DFT results

Ga4AlN2P3 (R3m), (11-20) surface, 5.4 Å film | r²SCAN+SOC (remark: doubtful: it includes the strain energy of another functional's geometry) | surface energy 0.8 J/m2
BaMnP (1 0 0) surface (P4/nmm), thickness t = 5.7 Å | SevenNet-l3i5 (machine-learned potential) | surface energy 0.5 J/m2
MoPtPd (0 1 0) surface (Imm2), thickness t = 9.8 Å | hybrid DFT (HSE06) (remark: doubtful: it includes the strain energy of another functional's geometry) | surface energy 2.8 J/m2
Y₃Ru₂Ge₄ (0 1 0) surface (C2/m), thickness t = 4.3 Å | PET-MAD-S 1.6 (machine-learned potential) | surface energy 1.5 J/m2
BaAgBiSe₃ (0 1 0) surface (P2₁/m), thickness t = 8.5 Å | r²SCAN+D3(BJ)+SOC (remark: doubtful: it includes the strain energy of another functional's geometry) | surface energy 0.6 J/m2
Ag₃PSe₄ (1 0 0) surface (Pmn2₁), thickness t = 15.7 Å | DFT (LDA) (remark: doubtful: it includes the strain energy of another functional's geometry) | surface energy 0.4 J/m2
Cu₂InSn (1 0 0) surface (Pmmn), thickness t = 8.1 Å | DFT (r2SCAN) | surface energy 1.0 J/m2
Pd₆CuAl₂ (0 0 1) surface (Fmmm), thickness t = 12.1 Å | HSE03 (remark: doubtful: it includes the strain energy of another functional's geometry) | surface energy 1.5 J/m2
Sc₅GaTe₄ (1 0 0) surface (I4/m), thickness t = 9.1 Å | DFT (r2SCAN) | surface energy 0.9 J/m2
BiGaSe3 (P21/m), (110) surface, 13.9 Å film | DFT (LDA) (remark: doubtful: it includes the strain energy of another functional's geometry) | surface energy 0.4 J/m2
MgY₂Ag (1 1 0) surface (P4/mmm), thickness t = 10.4 Å | r²SCAN+SOC (remark: doubtful: it includes the strain energy of another functional's geometry) | surface energy 1.1 J/m2
Ba₂Pt₃Zn₆ (101̄0) surface (P6̄2m), thickness t = 6.8 Å | HISS (remark: doubtful: it includes the strain energy of another functional's geometry) | surface energy 0.6 J/m2
IrSiTe (0 1 0) surface (P2₁/c), thickness t = 6.3 Å | PET-OMat-S (machine-learned potential) | surface energy 1.2 J/m2
Cr4AlGeC2 (P-6m2), (11-20) surface, 7.1 Å film | DFT (r2SCAN) (remark: doubtful: the reference from which the result counts may be unsound) | surface energy 1.7 J/m2
Cd3Zn2Te5 (Cm), (010) surface, 6.7 Å film | BEEF-vdW (remark: doubtful: it includes the strain energy of another functional's geometry) | surface energy 0.3 J/m2
ZrPdAg (1 1 0) surface (I4mm), thickness t = 4.9 Å | rev-vdW-DF2 (remark: doubtful: it includes the strain energy of another functional's geometry) | surface energy 1.5 J/m2
V₅Pd₇ (1 0 0) surface (C2/m), thickness t = 8.1 Å | hybrid DFT (HSE06) (remark: doubtful: it includes the strain energy of another functional's geometry) | surface energy 2.1 J/m2
LaTiAlGe₂ (1 0 0) surface (I4̄m2), thickness t = 6.1 Å | r²SCAN+SOC (remark: doubtful: it includes the strain energy of another functional's geometry) | surface energy 1.5 J/m2
V₃W₃Cr₂ (0 1 0) surface (Immm), thickness t = 8.5 Å | DFT-PBEsol | surface energy 3.3 J/m2
NaCl-type GaTe (0 0 1) surface, thickness t = 8.7 Å | PET-MAD-S 1.6 (machine-learned potential) | surface energy 0.3 J/m2
Ta8Pt (I4/mmm), (100) surface, 4.8 Å film | PET-OMat-S (machine-learned potential) | surface energy 2.9 J/m2
InGaAs2 (I-42d), (110) surface, 6.2 Å film | HSEsol (remark: doubtful: it includes the strain energy of another functional's geometry) | surface energy 0.7 J/m2
MgPt3 (Pm-3m), (111) surface, 11.3 Å film | DFT-PBEsol | surface energy 1.7 J/m2
Ge₂SeTe (0 1 0) surface (Cm), thickness t = 6.1 Å | LAK (remark: doubtful: it includes the strain energy of another functional's geometry) | surface energy 0.3 J/m2
W₃Cr₂ (1 1 0) surface (P4/mmm), thickness t = 8.6 Å | DFT-PBEsol | surface energy 3.5 J/m2
RuSbAs (1 0 0) surface (P2₁/c), thickness t = 10.8 Å | DFT (r2SCAN) | surface energy 1.2 J/m2
hcp Co (0001) surface, thickness t = 6.0 Å | PET-OMat-S (machine-learned potential) | surface energy 2.1 J/m2; vs expt.: Co (β (HCP), P63/mmc): mean surface energy = 2.1 J/m²
In5As2Sb3 (Cm), (010) surface, 6.7 Å film | DFT (r2SCAN) | surface energy 0.5 J/m2
Ru₂PtCuAl₂ (1 1 0) surface (P4/mmm), thickness t = 4.3 Å | hybrid DFT (HSE06) (remark: doubtful: it includes the strain energy of another functional's geometry) | surface energy 1.8 J/m2
In4AlAs3Sb2 (Cm), (010) surface, 6.5 Å film | hybrid DFT (HSE06) (remark: doubtful: it includes the strain energy of another functional's geometry) | surface energy 0.5 J/m2
WRuCu₂Al₆ (0 1 0) surface (Amm2), thickness t = 8.5 Å | r²SCAN+SOC (remark: doubtful: it includes the strain energy of another functional's geometry) | surface energy 1.5 J/m2
Au₆Ag₂Ge (0 1 0) surface (Cmmm), thickness t = 7.0 Å | PET-OMat-S (machine-learned potential) | surface energy 0.8 J/m2